DFT results

HSE predicts that trigonal BaCHF$_2$ (space group P$\bar{3}$, no. 147) has a computed direct band gap of 4.99 eV and a computed band gap with SOC of 4.98 eV.
r²SCAN predicts that rhombohedral Zr$_5$Cd$_4$SnB$_8$ (space group R3m, no. 160) has a mean atomic volume of 14.3 Å^3/atom.
r2SCAN+rVV10 gives rhombohedral NaLiSiB$_3$ (space group R$\bar{3}$m, no. 166) a net magnetic moment μ of 0.00 μ_B/atom.
r²SCAN predicts that hexagonal CaFe$_3$Ni$_2$ (space group P6/mmm, no. 191) has a Wulff-shape surface energy Σγ_hkl A$_{hkl}$/ΣA_hkl of 1.65 J/m^2, an area fraction of the dominant facet family in the Wulff shape of 26 %, a flatness of the equilibrium crystal habit of 1, a particle elongation (Gibbs–Wulff construction) of 1.18, a Wadell sphericity of the Wulff polyhedron of 0.97 and a formation energy of a 5-nanometer particle of 0.248 eV per atom.
r²SCAN predicts that rhombohedral Lu$_4$HfGe$_3$O$_{14}$ (space group R$\bar{3}$m, no. 166) has a net magnetic moment μ of 0.00 μ_B/atom.
HSE predicts that TlDy15O23(O2) (space group P1) (remark: 4f levels left out) has a computed direct band gap of 4.23 eV and a computed band gap with SOC of 4.14 eV.
r²SCAN gives orthorhombic HfZr$_3$Fe$_4$Ge$_2$Si$_2$ (space group Pmm2, no. 25) a max. atomic moment of 2.67 μ_B, a magnetization of 0.60 T, an abs(P(E$_F$)) of 2 % and an energy advantage of parallel spin alignment over the best alternative arrangement of 18 meV per magnetic atom.
HSE predicts that FeGaO3 (space group R-3) has a computed band gap of 3.43 eV. Experiment gives FeGaO3 (Pna21) a band gap of 2.7 eV (approximate value, photocatalyst sample).
r²SCAN gives triclinic RbMg$_6$AlGe$_3$O$_{13}$(OH)F (space group P$\bar{1}$, no. 2) a Wulff-shape surface energy Σγ_hkl A$_{hkl}$/ΣA_hkl of 0.62 J/m^2, an area fraction of the dominant facet family in the Wulff shape of 70 %, a flatness of the equilibrium crystal habit of 4.29, a particle elongation (Gibbs–Wulff construction) of 1.05, a Wadell sphericity of the Wulff polyhedron of 0.64 and a formation energy of a 5-nanometer particle of -2.481 eV per atom.
RPBE gives the (0001) surface of Ta3Au2N2 (space group P63/mmc) (slab: large) a RPBE E$_{ad}$(CO) of -0.26 eV.
r²SCAN gives Mo3Ge5 (space group P-4n2) a shear modulus μ of 87 GPa and an elastic modulus of 222 GPa.
r2SCAN+rVV10 predicts that triclinic CuMg$_8$Hg$_2$MoTe$_{12}$ (space group P1, no. 1) (remark: the magnetic order is undecided) has a net magnetic moment μ of 0.12 μ_B/atom.
r²SCAN gives AcFe9Si4 (space group I4/mcm) a crystal density of 7.21 g/cc, an energy relative to the most stable decomposition products of 22 meV per atom, an atomization energy per atom of 4.84 eV per atom and a DOS at E$_F$ of 0.66 per eV per atom.
r²SCAN predicts that monoclinic TlAgMgCdSe$_4$ (space group Pc, no. 7) has a B$_0$ of 48 GPa.
r2SCAN+rVV10 predicts that rhombohedral Al$_{14}$Sb$_{17}$ (space group R3m, no. 160) has a mean atomic volume of 29.9 Å^3/atom.
r²SCAN gives Mg4Po3Se (space group I-42m) a formation enthalpy of -0.94 eV per atom.
r²SCAN gives osbornite (TiN) (spin-restricted) a formation enthalpy of -1.94 eV per atom. Measurements on TiN (cubic, Fm-3m) find a formation enthalpy of -338 kJ/mol (298 K).
r²SCAN gives trigonal EuHf$_{17}$(CN$_2$)$_9$N$_{17}$F (space group P3m1, no. 156) a crystal density of 8.07 g/cc, an energy relative to the most stable decomposition products of 38 meV per atom and an atomization energy per atom of 6.83 eV per atom.
HSE gives monoclinic Na$_2$Bi$_2$HfTi$_2$O$_{10}$ (space group P2$_1$/c, no. 14) a computed band gap of 3.85 eV.
r²SCAN predicts that orthorhombic YAg$_2$Ga (space group Pmma, no. 51) has a crystal density of 7.33 g/cc, an energy relative to the most stable decomposition products of 187 meV per atom, an atomization energy per atom of 3.42 eV per atom and a DOS at E$_F$ of 0.46 per eV per atom.
HSE predicts that orthorhombic YWN$_3$ (space group Pna2$_1$, no. 33) has an absolute Raman efficiency of the dominant line above 50 cm⁻¹ at the HSE06 level of 5291.6 10⁻⁹ per cm and steradian, a sum of HSE06 scattering efficiencies of all Raman peaks above 50 cm⁻¹ excluding longitudinal optical phonons of 37421.7 10⁻⁹ per cm and steradian and an integrated intensity of the strongest Raman mode normalized to the total spectral area, calculated with HSE06 of 14 %.
r²SCAN predicts that a (0001)-oriented surface of trigonal Ta$_2$Au$_2$Al$_2$C (space group P$\bar{3}$m1, no. 164) (remark: on (0001), next to Au) has a H$_2$O dissociated-state energy with the fragments next to each other (r2SCAN meta-GGA) of 1.27 eV.
r²SCAN predicts that orthorhombic CaAg$_9$Au$_{17}$ (space group Imm2, no. 44) has a B$_0$ of 125 GPa.
r2SCAN+U predicts that CoV2O4 (space group I41/amd) has a mean atomic volume of 10.7 Å^3/atom.